According to r²SCAN, trigonal lithium zirconium nitride (space group P3̄m1) has a crystal density of 4.37 g/cm³, an E_hull (compound itself excluded from the hull) of -114 meV atom⁻¹ and an atomization energy per atom of 5.00 eV/atom.

According to r²SCAN, monoclinic tantalum oxide Ta₆O (space group C2/m) has an elastic shear modulus of 85 GPa and a Young's modulus of 227 GPa.

At the Boltzmann equation in PET-MAD, on a structure that the potential relaxed and DFT didn't level, K2SrCdSb2 (space group Pmc21) (temperature: 300) shows an average κL at 300 K (MLIP, BTE) of 0.79 W/mK, a lattice contribution to the thermal conductivity at 300 K, maximum over all directions (Boltzmann transport, machine-learnt potential) of 1.02 W/mK, a lowest principal lattice thermal conductivity (LTC) at 300 K from a phonon BTE calculation with a machine learning potential (MLP) of 0.56 W/mK, a ratio of maximum to minimum directional lattice thermal conductivity at 300 K from the Boltzmann transport equation with a machine learning interatomic potential of 1.83, a mean phonon thermal conductivity κph at 300 K for isotopically pure material (Boltzmann transport, machine-learned force field) of 0.79 W/mK and a MLIP-predicted mean relative line width of the phonon modes at 300 K from the Peierls-Boltzmann equation of 2.82 %.

At the r²SCAN level, LaMgSnH (space group P4/nmm) shows an elastic shear modulus of 43 GPa and a Young's modulus of 104 GPa.

At the AMSET (on r2SCAN's bands) level, trigonal ordered Mg₀.₂Zn₀.₈Te (space group P3m1) shows an electron mobility (μe) in the PD of 484.9 cm²/(V s) and a hole mobility in the photodiode of 57.2 cm²/(V s).

At the r²SCAN level, orthorhombic LaCN₂F (space group Cmcm) shows an elastic shear modulus of 41 GPa and a Young's modulus of 110 GPa.

At the HSE level, monoclinic ScVO₈S₂ (space group P2₁/c) shows a heat of formation of -2.0 eV/atom.

At the r²SCAN level, V3N2 (space group P31m) shows a largest atomic magnetic moment of 0.74 Bohr magnetons, a Js of 0.04 T, a modulus of the electron spin polarization P(EF) of 4 % and an energy by which FM order is favored over the best competing order of -9 meV per magnetic atom.

According to HSE, orthorhombic calcium lead titanium oxide CaPbTi₂O₆ (space group Amm2) has a theoretical band gap of 3.9 eV.

According to r²SCAN, TiMo7 (space group Im-3m) has a cell volume per atom of 16 Å^3/atom.

At the anisotropic Eliashberg theory in r2SCAN level, triclinic Cu₂Te₂Se (space group P1̄) shows an anisotropic Eliashberg Tc (r2SCAN) of 0.6 K.

At the r²SCAN level, hexagonal scandium iron phosphide Sc₂Fe₁₂P₇ (space group P6̄) (ISPIN = 1) shows a cell volume per atom of 11 Å^3/atom.

According to r²SCAN, the (001) face of γ-trizinc diphosphate has a surface energy of 0.7 J m-2.

At the the Wannier-Mott model (on r2SCAN's masses and permittivity) level, GeSb2O5 (space group Pnma) shows an exciton binding energy Eb (Wannier–Mott model) of 0.274 eV and a Wannier-Mott exciton radius of 5.2 angstrom.

According to r²SCAN, the (001) face of orthorhombic iron nickel boride Fe₂NiB (space group Pnma) has an electron work function of 4.8 eV.

According to HSE06+D3, rhombohedral AlCdSbTe (space group R3m) has a cell volume per atom of 30 Å^3/atom.

According to r2SCAN+rVV10, the (021) face of monoclinic lanthanum molybdenum oxide LaMoO₄ (space group P2₁/c) (remark: may be polar) has a surface energy of 1.0 J m-2.

According to r²SCAN, hexagonal hafnium indium carbide Hf₄InC₃ (space group P6₃/mmc) has an elastic shear modulus of 132 GPa and a Young's modulus of 316 GPa.

At the r2SCAN+D4 level, rhombohedral La₂SeCl₂ (space group R3̄m) shows a magnetic moment per atom of 0.0 μB per atom.

According to r2SCAN+rVV10, the (201) surface of RbIn2As2 (space group C2/m) has an electron work function of 3.9 eV.

At the r2SCAN+rVV10 level, the (101̄1) face of trigonal Ba-Sn compound BaSn₂ (space group P3̄m1) shows an electron work function of 3.5 eV.

At the HSE level, cubic silver zinc manganese selenide AgZnMn₄Se₈ (space group F4̄3m) (temperature: 300) (remark: without scattering by electrons or spins, k-mesh untested; metallic, and in good metals electrons carry most of the heat; the lattice part leaves out scattering by electrons, so may be too high) shows a largest principal value of the lattice thermal conductivity tensor at 300 K (HSE06, phonon BTE) of 1.73 W/mK, a HSE06-BTE average κ_lat at 300 K with no isotope scattering of 1.74 W/mK, an a-axis lattice thermal conductivity at 300 K (BTE, HSE06) of 1.73 W/mK, a b-axis lattice thermal conductivity at 300 K (HSE06, phonon BTE) of 1.73 W/mK and a phonon thermal conductivity along c at 300 K from Boltzmann transport calculations with the HSE06 hybrid functional of 1.73 W/mK.

At the r²SCAN level, tetragonal Sc-Mg-Al compound Sc₅MgAl₄ (space group P4/mmm) shows a root-mean-square band velocity at EF of 3.77 10⁵ m/s, a Drude plasma frequency for E ∥ a of 3.32 eV, a plasma frequency ωp along b of 3.32 eV and a Drude plasma frequency for E ∥ c of 2.29 eV.

At the r²SCAN level, orthorhombic yttrium rhodium germanide YRh₄Ge₂ (space group Pnma) shows a bulk modulus K of 184 GPa.